Simulation summary

HfInN2 (P4/mmm), 1 + 1 superlattice; AM05; calculated band-gap energy: 0.00 eV